According to RPBE//r²SCAN+rVV10, the reaction HCl(g) → HCl(surface, split or whole) on initially bare Si(100), with buckled dimers (p(2×2)), after adsorbing 3.4 HCl per nm² (1.18 nm² cell) (remark: r2SCAN+rVV10 missed its lab check on metals) has a ΔEr averaged over coverage from 0 to this value of -2.38 eV and a coverage-averaged reaction energy, 1.7 nm⁻² → this coverage of -2.41 eV.

At the rev-vdW-DF2//r²SCAN+rVV10 level, the reaction N(surface) + 3/2 Cl2(g) → 3 Cl(surface) + 1/2 N2(g) on initially clean AlN(10-10) with 1.1 nm⁻² of N replaced, each by 3 Cl (0.93 nm^2 surface supercell) (remark: not checked against measurements) shows a ΔEr averaged over coverage from 0 to this value of -6.73 eV.